Computed values

| Crystal | System | Functional | Remark | Result |
|---|---|---|---|---|
| non-crystalline In–Ga–Zn oxide with [In]:[Ga]:[Zn] = 4:1:1 | O atom (of a hydroxyl; neighbours Ga at 2.12 Å (which has 5 O), In at 2.19 Å (6 O), In at 2.29 Å (6 O); H at 0.986 Å; 0.99 Å from the defect) at interstitial H (charge +1; as a hydroxyl; nearest metals Ga at 2.7 Å, Ga at 2.7 Å, In at 2.8 Å, In at 2.8 Å and In at 3.0 Å), 1 eV broadening, energy scale calibrated to ZnO's measured peak | LAK with a full core hole on r²SCAN geometries | not checked against measurements; a learned potential made the glass | peak cross-section of the O K-edge absorption (1st of 2 peaks) 0.81 Mb; peak cross-section of the O K-edge absorption (2nd of 2 peaks) 1.19 Mb |
| non-crystalline In–Ga–Zn oxide with [In]:[Ga]:[Zn] = 2:1:2 | O atom (neighbours Ga at 1.82 Å (which has 4 O), Ga at 1.87 Å (4 O), Zn at 2.01 Å (5 O)), defect-free, quenched sample 5, 1 eV broadening, energy scale calibrated to ZnO's measured peak | r²SCAN with a full core hole | not checked against measurements; a learned potential made the glass | peak cross-section of the O K-edge absorption (1st of 3 peaks) 1.38 Mb; peak cross-section of the O K-edge absorption (2nd of 3 peaks) 0.46 Mb; peak cross-section of the O K-edge absorption (3rd of 3 peaks) 0.42 Mb |
| amorphous Ga-Zn oxide (Ga:Zn = 1:2) | O atom (neighbours Ga at 1.83 Å (which has 4 O), Ga at 1.89 Å (4 O), Zn at 1.93 Å (4 O)), defect-free, quenched sample 3, 1 eV broadening, energy scale calibrated to ZnO's measured peak | LAK with a full core hole on r²SCAN geometries | not checked against measurements; a learned potential made the glass | peak cross-section of the O K-edge absorption (1st of 3 peaks) 0.85 Mb; peak cross-section of the O K-edge absorption (2nd of 3 peaks) 1.02 Mb; peak cross-section of the O K-edge absorption (3rd of 3 peaks) 0.40 Mb |
| amorphous oxide of In and Zn in the atomic ratio 1:2 | O atom (neighbours Zn at 2.01 Å (which has 4 O), Zn at 2.03 Å (4 O), In at 2.21 Å (6 O), In at 2.23 Å (5 O)), defect-free, quenched sample 2, 1 eV broadening, energy scale calibrated to ZnO's measured peak | r²SCAN with a full core hole | not checked against measurements; a learned potential made the glass | peak cross-section of the O K-edge absorption (1st of 3 peaks) 1.03 Mb; peak cross-section of the O K-edge absorption (2nd of 3 peaks) 0.67 Mb; peak cross-section of the O K-edge absorption (3rd of 3 peaks) 0.47 Mb |